First-principles data

1. missing oxygen atom in an amorphous InGaZnO₄ network quenched at 3 K/ps, averaged over the O sites of 2 Ga + 1 Zn type: r²SCAN (remark: a learned potential made the glass; not checked against measurements) energy referenced to the average over O sites, charge +2 0.16 eV